According to DFT-PBEsol, the (11-20) facet of wurtzite cadmium oxide (P6_3mc) (5.5 Å slab) has an ionization potential of 5.85 eV.
According to DFT (r2SCAN), trigonal AsCaO6Sb (P312) has a ΔH_f of -2.04 eV per atom.
According to DFT (LDA), rhombohedral GaInSSe (R3m) has a hole effective mass m_h* harmonically averaged over directions of 0.199 m0, a polycrystalline shear modulus in the Voigt-Reuss-Hill approximation of 19.82 GPa, an isotropic Young's modulus in the Voigt–Reuss–Hill (VRH) scheme of 49.59 GPa, an elastic stiffness constant C11 of 92.57 GPa and an elastic stiffness constant C12 of 28.11 GPa.
According to LAK, a neutral Al-on-Ta antisite in double perovskite Sr2AlTaO6 (Fm-3m) (40-atom cell, from the pure elements) (remark: doubtful: it includes the strain energy of another functional's geometry) has a ΔE_f of 5.61 eV.